DFT results

HgBiSbF8 [Cm] | LDA (remark: doubtful: it includes the strain energy of another functional's geometry) | energy of mixing from HgBi2F8 and HgSb2F8 in the C2/m structure: 8.936 meV/atom